| Crystal | System | Method | Remark | Result |
|---|---|---|---|---|
| 4 Fe atoms clustered on an α-cristobalite SiO₂(101) surface having 4.9 single surface hydroxyls (one OH per Si) per nm² | most stable three-dimensional or standing geometry | r²SCAN+rVV10 | may include a change of the surface itself | minimum Fe-Fe interatomic distance in the cluster 2.23 Å; closest contact with a surface O atom 2.06 Å; q_B(cluster) 0.18 e; total Hirshfeld spin moment of the cluster 13.7 Bohr magnetons; E_adh (vs. isolated cluster at its as-adsorbed geometry, positive if bound) 1.18 eV |
| Fe ad-cluster of 3 atoms on Si(111) with full H termination, one H to each top Si atom | putative global minimum, including any reaction with the surface | r²SCAN+rVV10 | an atom lies within the surface; the lowest form lies wholly beneath the top layer; it reacts with the surface, and a lower structure may well be missing | minimum Fe-Fe interatomic distance in the cluster 2.58 Å; closest contact with a surface Si atom 2.31 Å; total Hirshfeld spin moment of the cluster 1.9 Bohr magnetons; E_adh (vs. isolated cluster at its as-adsorbed geometry, positive if bound) 7.06 eV |